Calculated properties

We ran RPBE on the vacancy-mediated Hf self-diffusion jump in HfAl (Cmcm) (jump vector (0, -0.33, 0.5) in fractional coordinates, jump length 4.12 Å) (remark: not checked against measurements) and found that its migration energy Em is 4.12 eV.

We ran PBE0-D3(BJ)/SMD//B3LYP-D4 on OH⁻-mediated Si–N bond breaking in the Si(NH₂)₂(OH)-NHSiH₃ cluster model of silicon nitride in water (1 M etchant, 3 more waters treated explicitly, associative channel) (remark: this method missed its lab check; the change with temperature is unreliable; ωB97M-V's Si-N barriers are far below those from measured etch rates) and found that its log10 of the per-bond transition state theory rate in s⁻¹ at 80 °C in 1 M etchant is 2.7.

When an intact O₂ molecule in the interstitial space of amorphous In–Ga–Zn oxide (In/Ga/Zn = 3/2/1) (vs. gas-phase O₂, Fermi level set to the CB edge, site by a void, relaxed structure for q = 0: triplet O₂, zero metal coordination on each O) is calculated with HSE06 (relaxed in HSE06) (remark: a learned potential made the glass; not checked against measurements, and a related check on crystals missed; without dispersion; one site in one model), the defect formation energy, q = 0 is 1.36 eV, the defect formation energy, q = -1 is 0.71 eV and the defect formation energy, q = -2 is 0.69 eV.

When an O atom (bonded to 1 In and 2 Ga; 3.10 Å from the defect) at interstitial H (charge +1; as a hydroxyl; nearest metals In at 2.8 Å, Ga at 2.9 Å, In at 2.9 Å, In at 3.1 Å and In at 3.1 Å) in amorphous ternary oxide containing indium and gallium in a mole ratio of 3 to 1 is calculated with LAK on r²SCAN geometries (remark: such values missed their lab check; a learned potential made the glass; includes a lasting rearrangement of the glass), the ¹⁷O quadrupolar coupling constant C_Q is 5.13 MHz.